Simulation summary

porous organosilicate glass (SiCOH) with two methyl groups to three Si (modelled as Si27C18O45H54), reaction Si-CH3 + CH3OH → Si-OCH3 + CH4 of one molecule with one Si-CH3 bond, mean over 3 typical bonds | rev-vdW-DF2 on r2SCAN+rVV10 geometries (remark: the same calculation in r2SCAN+rVV10 missed its lab check on reaction energies; the glass is a bond-switching model) | reaction energy E_rxn (w.r.t. the isolated molecule and bare glass, by-product outgassed, negative if downhill) -1.13 eV
Ti-doped Σ7 (111) twist grain boundary in fcc Cu, substituting for Cu, 0.86 solute atoms per nm² | LAK + Landauer transport (remark: the same calculation in r2SCAN missed its lab check on pure metals' clean boundaries; the solute changed the boundary's structure; may not be converged) | solute-induced increase in specific grain boundary resistance 0.079 fΩ m² | specific resistance 0.184 fΩ m² | average reflection probability R 17.0 % | G/A (Landauer) 0.9261 ×10¹⁵ S/m²
a-HfO2 on a-InGa3Zn2O8, Hf atom (bonded to 6 O at 1.98 to 2.37 Å; 5.6 Å from the defect's centre; 1.3 Å into the amorphous HfO2 from the interface) at an O vacancy with added H (charge +3; 4.2 Å into the amorphous InGa3Zn2O8 from the interface) in a stack | r2SCAN ΔSCF on HSE06 geometries (remark: atoms' shifts narrowly missed their lab check; one small model of the interface; includes a wider rearrangement of the stack; atoms move off their sites; the passivant doesn't stay bonded at the defect; the frozen core made Hf's shifts 21% too large in test molecules) | Hf 4f core-electron binding energy shift (ΔCEBE), zeroed at the interior average of the amorphous HfO2 film without the defect 0.37 eV
CH3 adsorbed on Ru(0001) precovered with p-cymene at 0.6 molecules per nm², 1.59 nm² cell, cymene: p-cymene | RPBE//rev-vdW-DF2 (remark: the same calculation in rev-vdW-DF2 missed its lab check on clean surfaces) | adsorbate binding energy (negative = attractive) -1.62 eV
indium(III) phosphide (InP), complex formed by a S-on-P substitution and a vacant P site, charge +1, spin 1/2, about C1 symmetry | DD-PBE0 on HSE06 geometries (remark: this charge is never the stable one) | spin population summed over all In atoms 0.65 electrons | spin population summed over all P atoms 0.33 electrons | spin population summed over all S atoms 0.02 electrons
low quartz (silicon dioxide), complex formed by a P-on-Si substitution and a vacant Si site, net spin 1 μB at charge 0 and 0 μB at charge -1, in a metastable form at charge 0 | DFT (r2SCAN) (remark: this method missed its lab check) | (0/−) level relative to the valence band maximum 1.79 eV | (0/−) level's depth below the conduction band minimum 4.82 eV
a-Hf0.5Zr0.5O2 on a-SiO2, Si atom (bonded to 3 O at 1.63 to 1.68 Å and 1 Si at 2.58 Å; 1.4 Å from the defect's centre; 2.0 Å into the amorphous SiO2 from the interface) at an O vacancy (charge 0; 3.1 Å into the amorphous SiO2 from the interface) in a stack | r2SCAN ΔSCF on HSE06 geometries (remark: atoms' shifts narrowly missed their lab check; one small model of the interface; the frozen core made Si's shifts 12% too large in test molecules) | Si 2p binding energy shift with respect to the same atom without the defect -0.78 eV
interstitial H near the interface of SiO2 on relaxed Si0.75Ge0.25(001), 5.8 Å into the amorphous SiO2 from interface 2, bonded to 1 O at charge +1, bonded to 1 Si at charge -1, Fermi level at the VBM of Si0.75Ge0.25, against H2 molecules | hybrid DFT (HSE06) (remark: one site in one model; its depth differs with its charge; not checked against measurements) | defect formation energy E_f for q = +1 1.23 eV | defect formation energy E_f for q = -1 2.26 eV
reaction Ru(C6H6)(chd)* → Ru(cyclo[CCHCHCHCHCH])(chd)* + H* on Al-terminated RuAl(100) precovered with 1.2 chd per nm², 1.61 nm² cell, chd: 1,3-cyclohexadiene | harmonic transition-state theory on r2SCAN+rVV10//rev-vdW-DF2 (remark: the same calculation in rev-vdW-DF2 missed its lab check on clean surfaces' barriers; the barrier may be too low, as DFT didn't follow the whole path; any barrier to entering the layer is left out; may be too fast, as any rise to the separated fragments isn't counted) | log10 of the reactive sticking coefficient at 300 °C, neglecting site blocking by the layer -5.2
monoclinic hafnia (P2_1/c, #14), complex formed by a Nb-on-Hf substitution and a Zr-on-Hf substitution, charge -1, spin 1, about C1 symmetry, nucleus: O with 1 Zr at 1.99 Å, 1 Hf at 2.07 Å and 1 Nb at 2.12 Å, 2.12 Å from the atom with the most spin | hybrid DFT (HSE06) | principal component of A(¹⁷O) with the smallest absolute value 0.62 MHz | intermediate-magnitude principal value of the ¹⁷O hyperfine tensor 3.45 MHz | principal component of A(¹⁷O) with the largest absolute value 6.09 MHz | core spin-polarisation contribution to A_iso(¹⁷O) 0.98 MHz
splitting of surface-bound CH3CHCH2 into surface-bound CH2CHCH2 and H on the Al/Co-terminated (110) face of CoAl already carrying 6.6 AlCl adsorbates per square nanometer, 0.91 nm² cell | rev-vdW-DF2 (remark: this method missed its lab check on clean surfaces' barriers; the layer rearranges into a higher form than its reference, and a lower one may exist) | ETS − EIS, with the adsorbed reactant as initial state 1.39 eV | transition-state energy referenced to the vapour-phase reactant 0.89 eV | TS energy shift, covered minus clean surface, gas-referenced 1.76 eV
p(2×2) buckled-dimer reconstruction of clean Ge(100), band of the rock of CH3 bonded to Si (mixed with the antisymmetric Si-C stretch of CH3 bonded to Si; the 2nd highest in wavenumber of 3 such; 2 modes per cell) at the reacting site after the step SiMe3(NMe2) → SiMe3* + NMe2*, 1.3 nm² cell | r2SCAN+rVV10 (remark: the product may have lower forms) | band composition (share of the assigned motion) 54 %
clean C54-TiSi2(001), C atom (bonded to 3 H and F) of intact adsorbed CH3F, coverage 0.64 per nm² | r2SCAN+rVV10 (remark: the thin slab distorts; the surface is metastable, as it has a lower form) | C–H bond length 1.09 Å | C–F bond length 1.43 Å | z coordinate relative to the highest non-hydrogen atom of the slab without adsorbate 3.2 Å
Ta2AlC (P63/mmc), Hf migration by the vacancy mechanism, starting from Hf on Al's site and a vacancy of Al, whose lowest pair has Hf moved to Ta's site | DFT (r2SCAN) | Hf magnetic moment at the saddle point 0 μ_B | relaxation volume at the saddle point 7.0 Å^3 | shortest Hf–Al separation in the transition-state geometry 2.67 Å | shortest Hf–Ta separation in the transition-state geometry 2.69 Å
monoclinic gallium(III) oxide, complex formed by a Li-on-Ga substitution and a vacant O site, on the Ga site with 4 O neighbours at a mean 1.84 Å and the O site with 3 Ga neighbours at a mean 1.91 Å, net spin 2 μB at charge +2 and 1 μB at charge +1 | HISS + one-dimensional multiphonon theory with HSE06 coupling (remark: the host also self-traps holes; the repulsion is overstated; such values missed their lab check badly, and real capture can be far faster) | hole-capture cross section of the +1 charge state at 300 K, direct multiphonon process 6.6e-20 cm²
the aqueous cleavage of the Si-N bond of Si(OH)3-NHSi(NH2)3 (a cluster model of silicon nitride) by water (helped by H3PO4), 3 further explicit waters, etchant at 1 mol/L, associative path | LC-ωPBE-D3(BJ)/SMD//B3LYP-D4 (remark: this method missed its lab check; in ωB97M-V/SMD it lies below a neighboring minimum, so is no barrier from that side) | relative free energy of the second transition structure (H transfer) at 25 °C, with the sum of the isolated reactants set to zero 25.7 kJ/mol
In–N bond oxidation in InCl2(H2O)-NH2 (InN cluster model) by aqueous Br2, 3 further explicit waters, etchant at 1 mol/L, multistep oxidation | r2SCAN-D4/SMD//B3LYP-D4 (remark: this method missed its lab check; rough, as its top isn't a saddle; the metal has fewer neighbors than in many solids, so may react far more easily than its film; the metal may hold too few waters; ωB97M-V's barriers on metals are below measured ones) | Gibbs free energy of activation ΔG‡ at 25 °C for the greatest climb from the reactants or any previously reached minimum 68.0 kJ/mol | per-bond log10 TST rate (rate in s⁻¹) for 1 M etchant at T = 25 °C 0.9
C2H4 adsorbed on fluorinated monoclinic ZrO2(-111), with 18.0 F per nm², coverage 0.75 per nm², intact | r2SCAN+rVV10 (remark: the surface is metastable, as it has a lower form) | Q_Bader(adsorbate), net 0.07 e | ΔE_vac on adsorption -0.24 eV
the intermediate in the aqueous cleavage of the Si-H bond of SiH-H on an edge of a ten-atom cage cut from silicon and capped with H, as on a (100) face (a cluster model of silicon) by water (helped by NH3), 3 further explicit waters, etchant at 1 mol/L, associative path; at this point: adduct | B3LYP-D4/C-PCM | length of the Si–H bond to the leaving group 1.492 Å | length of the new Si-O bond 1.833 Å | angle subtended at the central atom by the added group and the leaving group 94 degrees
clean Ir(111), band of the umbrella of CH3 bonded to Ir (one mode per cell) at the reacting site after the step GaMe3 → GaMe2* + Me*, 1.0 nm² cell | r2SCAN+rVV10 (remark: not checked against measurements; the product may have lower forms) | absolute IR intensity A per cell (E-field perpendicular to the surface) 0.0 km/mol
bare Ag(111) following bromine adsorption, 10.4 × 10¹⁴ cm⁻² Br added, 0.86 nm² cell | r2SCAN+rVV10 (remark: a rebuilt layer, which a real surface needn't reach) | number of cleaved back bonds in the supercell 21
SiH3(NMe2) adsorbed on bare TiC(100), coverage 0.82 per nm², intact | r2SCAN+rVV10 (remark: at best metastable, as a reacted form is lower in r2SCAN+rVV10) | E_def,surf 0.24 eV | adsorbate strain energy (distortion/interaction analysis) 2.40 eV | interaction term of the adsorption energy, with adsorbate and surface in their deformed geometries -4.36 eV | E_ads,nl (nonlocal dispersion part of the adsorption energy) -0.51 eV
hydrogen-covered (100) face of Si0.5Ge0.5 (2×1 phase, one H bound to each dimer atom), band of the umbrella of CH3 bonded to N (mixed with the antisymmetric deformation of CH3 bonded to N; 7 modes per cell) at the reacting site after the step Si-H* + Hf(NMe2)4 → Si-Hf(NMe2)3* + HNMe2, 1.2 nm² cell | r2SCAN+rVV10 (remark: not checked against measurements; one random arrangement of the alloy; the product may have lower forms) | absolute IR intensity A per cell (E-field perpendicular to the surface) 7.2 km/mol
amorphous Ga-Zn oxide (Ga:Zn = 5:1), O atom (bonded to 3 Ga; 3.62 Å from the defect) at an O vacancy (charge 0; the missing O was bonded to 2 Ga and 1 Zn; nearest metals Ga at 1.3 Å, Zn at 1.8 Å, Ga at 2.4 Å, Ga at 2.9 Å and Zn at 3.5 Å) | LAK on r2SCAN geometries (remark: such values missed their lab check; a learned potential made the glass) | ¹⁷O NMR quadrupolar coupling parameter C_Q 4.29 MHz